According to LMBJ, Sr$_2$AuAsO$_6$ in C2/m (+1.5% biaxial strain in the (010) plane, other dimensions held) has an electron effective mass of 2.70 m_0. According to r2SCAN+D3(BJ)-ATM, RbLiAg2Se2 in C2/m (remark: doubtful) has an electron effective mass of 0.41 m_0. At the HSE06 level, ZnSiO$_3$ ilmenite (+2% biaxial strain in the (10-10) plane, other dimensions held) shows an electron effective mass of 0.35 m_0. According to r²SCAN, ScInS$_2$ in R$\bar{3}$m has an electron effective mass of 0.87 m_0. According to LDA, ordered Al$_{0.5}$Ga$_{0.5}$Te in Cm (+1.5% biaxial strain in the (001) plane) (remark: doubtful) has an electron effective mass of 0.27 m_0. At the BLYP level, CsIO$_3$ in R3m (-2.4% biaxial strain in the (0001) plane, other dimensions held) shows an electron effective mass of 0.57 m_0. At the rev-vdW-DF2 level, SnTiBr$_6$ in C2/m (remark: doubtful) shows an electron effective mass of 0.96 m_0. According to r²SCAN, AgZnVO$_4$ in I$\bar{4}$ has an electron effective mass of 1.48 m_0. At the r²SCAN level, CdZnSSe in R3m (+2.25% shear strain between [1-100] and [0001]) shows an electron effective mass of 0.14 m_0. According to SCAN+rVV10, XeC2O4F2 in C2/m (at 6 GPa) has an electron effective mass of 1.76 m_0. At the r2SCAN+rVV10 level, TiPt2S6 in P-31m shows an electron effective mass of 1.31 m_0. According to r2SCAN+D3(BJ), C$_{46}$H$_{54}$Si$_2$ in P$\bar{1}$ (remark: doubtful: the cell isn't fully relaxed) has an electron effective mass of 3.11 m_0. According to r²SCAN, Ag$_4$TeO$_4$S in P2$_1$3 (at 5 GPa) has an electron effective mass of 0.35 m_0. At the HSE06+D3 level, COS in R3m (at 1.5 GPa) shows an electron effective mass of 1.32 m_0. At the r2SCAN+D3(BJ) level, C22H12S4 in P-1 shows an electron effective mass of 3.36 m_0. At the r²SCAN level, GaIn2N3 in Imm2 shows an electron effective mass of 0.05 m_0.